[PBEsol on rescaled r2SCAN geometries] tetragonal TiAl in No. 123, bromine trapped by the titanium vacancy (remark: not checked against measurements; run without spin, though r2SCAN would give the crystal moments): log10 of the vacancies per host atom needed to trap half of the Br (100 °C) = -48.5, log10 of the vacancies per host atom needed to trap half of the Br (400 °C) = -27.3, log10 of the vacancies per host atom needed to trap half of the Br (800 °C) = -17.4